Computed values

At the r2SCAN level, Br(I) (site 2 of 2) in RuGd₇I₁₂ (space group R3̄, #148) (doped with 8.33% bromine) shows a total spin magnetic moment of the cell of 52 μ_B and a highest spin moment of any atom of 7.224 μ_B.
According to vdW-DF2, Fe(Ru) in Cu₂Co₃RuTi₆ (space group P4mm, #99) (1 out of 4) (remark: doubtful) has a total spin magnetic moment of the cell of 6.686 μ_B.
At the PBEsol+D3(BJ) level, V(Ca)[0] in InCa₃N₃ (space group P6₃/m, #176) (28 atoms per supercell) shows a total spin magnetic moment of the cell of 2 μ_B and a highest spin moment of any atom of 0.655 μ_B.
At the r2SCAN level, Te(Cl) in Sb₄O₅Cl₂ (space group P2₁/c, #14) (1 out of 8) shows a total spin magnetic moment of the cell of 1 μ_B and a highest spin moment of any atom of 0.430 μ_B.
At the r2SCAN+rVV10 level, Cd(Cu) (site 1 of 2) in SnNiCu₂O₄ (space group P2/m, #10) (1 out of 8) (remark: doubtful: the moment doesn't fit the electron count, so bands are partly filled on this k-mesh) shows a total spin magnetic moment of the cell of 7.85 μ_B and a highest spin moment of any atom of 1.654 μ_B.
According to PBEsol, Oᵢ[0] in NbZrBaNaO₆ (space group F4̄3m, #216) (30 atoms per supercell) has a total spin magnetic moment of the cell of 2 μ_B and a highest spin moment of any atom of 1.116 μ_B.
At the r2SCAN+rVV10 level, H(O) (site 3 of 4) in lanarkite-type dilead molybdate (1 out of 20) shows a total spin magnetic moment of the cell of 1 μ_B.
According to r2SCAN+D4, V(I)[0] in vacancy-ordered double perovskite cesium tellurium iodide (36 atoms per supercell) has a total spin magnetic moment of the cell of 1 μ_B and a highest spin moment of any atom of 0.384 μ_B.
According to PBEsol+U+SOC, V(Mn)[0] in MnUO₄ (space group Imma, #74) (24 atoms per supercell) has a total spin magnetic moment of the cell of 12.96 μ_B, a highest spin moment of any atom of 4.194 μ_B and a maximum magnitude of the site-projected orbital moment of 0.151 μ_B.
At the rVV10 level, a neutral B vacancy in MgB2F8 (space group C2/m) (33-atom cell) shows a total spin magnetic moment of the cell of 1 μ_B and a highest spin moment of any atom of 0.483 μ_B.
At the rSCAN level, N(O) (1-fold site) in MoPO₅ (space group P4/n, #85) (doped with 10% nitrogen) shows a total spin magnetic moment of the cell of 1 μ_B and a highest spin moment of any atom of 0.372 μ_B.
At the r2SCAN-L level, Zn(Bi) in Bi₂Ge₃O₉ (space group P6₃/m, #176) (1 out of 4) (remark: doubtful: the moment doesn't fit the electron count, so bands are partly filled on this k-mesh) shows a total spin magnetic moment of the cell of 0.791 μ_B and a highest spin moment of any atom of 0.098 μ_B.
At the SCAN level, a neutral Mg vacancy in MgCd3O4 (space group Cmmm) (32-atom cell) (remark: doubtful: the moment doesn't fit the electron count, so bands are partly filled on this k-mesh) shows a total spin magnetic moment of the cell of 0.803 μ_B and a highest spin moment of any atom of 0.070 μ_B.
At the r2SCAN level, Re(Si) (4-fold site) in benitoite-type BaSi₄O₉ (1 out of 8) shows a total spin magnetic moment of the cell of 1 μ_B and a highest spin moment of any atom of 0.513 μ_B.
At the r2SCAN+rVV10 level, V(I)[0] in Rb₂TeBr₄I₂ (space group I4/m, #87) (36 atoms per supercell) shows a total spin magnetic moment of the cell of 1 μ_B and a highest spin moment of any atom of 0.334 μ_B.
At the HSEsol level, Re(Nb) in NbV₂TiO₈ (space group Cmm2, #35) (1 out of 4) shows a total spin magnetic moment of the cell of 12 μ_B and a highest spin moment of any atom of 1.537 μ_B.